a free-standing (-111) film of 6 cation layers cut from monoclinic (P21/c) HfO2, bare, doped with 1 La for Hf and 1 F for O per 44 Å² cell, dopants in the second cation layer by LDA on r²SCAN+rVV10 geometries (remark: not checked against measurements) -> solution energy (taking up hexagonal La2O3 and HF and giving off monoclinic HfO2 and H2O) -0.029 eV per La, Δ(E$_{vac}$,near − E$_{vac}$,far) on doping (faces near to and far from the dopants) 0.44 eV